First-principles data

Task: estimate the r²SCAN+rVV10 result for the reaction Si2H6(g) + H* → SiH3* + SiH4(g) (exchange with a surface group; the molecule's Si atom gives one of its own H atoms to the leaving group, and takes the surface's) at a surface Si atom on H-covered Si(111) (1.15 nm² cell).
Answer: d(Si–Si) at the TS (bond formed) 3.51 Å, distance between Si and H at the transition state, the shorter of two bonds the reaction forms 1.61 Å, distance between Si and H at the transition state, the longer of two bonds the reaction forms 2.13 Å, TS bond length of the Si–Si bond that is cleaved 2.76 Å, TS bond length of the shorter of the two Si–H bonds that are cleaved 1.52 Å and TS bond length of the longer of the two Si–H bonds that are cleaved 1.68 Å